Simulation summary

| Crystal | Space group | System | Theory | Remark | Only stable charge [e] |
|---|---|---|---|---|---|
| rhombohedral Bi2Se3 | R-3m | B on Bi's site | r2SCAN+rVV10 with HSE06 band edges | a further charge may be stable; this method missed its lab check | 0.00 |
| tetragonal MgZnSe₂ | P4̄m2 | beryllium dopant on a magnesium site (Be_Mg), chemically ordered alloy | r2SCAN+rVV10 with HSE06 band edges | - | 0.00 |
| tetragonal Al₂SbAs | P4̄m2 | lanthanum dopant on an aluminum site (La_Al), chemically ordered alloy | r2SCAN+rVV10 with HSE06 band edges | a further charge may be stable | 0.00 |
| cubic Ga₃AlP₄ | P4̄3m | scandium dopant on an aluminum site (Sc_Al), chemically ordered alloy | DD-RSH-CAM | - | 0.00 |
| monoclinic BiSbTe₃ | P2/m | iridium dopant on an antimony site (Ir_Sb), chemically ordered alloy | r2SCAN+rVV10 with HSE06 band edges | this method missed its lab check | 0.00 |
| cubic Al₈SbAs₇ | F4̄3m | boron dopant on an aluminum site (B_Al), ordered alloy, 16e site, 3 As + 1 Sb neighbours at a mean 2.49 Å | r2SCAN with HSE06 band edges | - | 0.00 |
| cubic Al₄Sb₃As | P4̄3m | boron dopant on an aluminum site (B_Al), chemically ordered alloy | r2SCAN+rVV10 with HSE06 band edges | - | 0.00 |
| cubic Mg₃CdTe₄ | P4̄3m | argon interstitial (Arᵢ), chemically ordered alloy | HSE06 | a lower state may be missing; this method missed its lab check | 0.00 |